DFT results

Formula  Space group  System  Theory  Remark  Result
Ga1 Y1  Cmcm, No. 63  +2% [100] uniaxial strain, lateral dimensions fixed  HSE06 hybrid DFT  -  calculated energy gap 0.00 eV
Co3Al2  R-3m  -  MS0  -  magnetization M 0.60 μB/atom
Cs1 H4 Pt1 Rb1  I-4m2, No. 119  -  DFT (PBEsol)  without LO-TO splitting  top zone-centre optical mode 2050 1/cm
C26H26Br2N2Te3  P-1, No. 2  -  HISS+SOC  -  calculated energy gap 1.39 eV